Computed values

Ca2AgZnF8 (calcium silver zinc fluoride) in P-1, #2
functional: DFT (r2SCAN)
average Bader volume per Ag atom: 15.2 Å3
average Bader volume per Ca atom: 11.3 Å3
average Bader volume per Zn atom: 9.6 Å3
average Bader volume per F atom: 13.7 Å3

Ta2WS6 (tantalum tungsten sulfide) in C2/m, #12
functional: r2SCAN+rVV10
average Bader volume per Ta atom: 11.7 Å3
average Bader volume per W atom: 13.6 Å3
average Bader volume per S atom: 23.1 Å3

intermetallic MgTiCu4 in P4/mmm, #123
functional: DFT (r2SCAN)
average Bader volume per Mg atom: 5.7 Å3
average Bader volume per Ti atom: 10.3 Å3
average Bader volume per Cu atom: 16.3 Å3

Ba2ZnB6O12 in P-1, #2
functional: DFT (r2SCAN)
average Bader volume per Ba atom: 24.6 Å3
average Bader volume per Zn atom: 11.1 Å3
average Bader volume per B atom: 1.5 Å3
average Bader volume per O atom: 15.8 Å3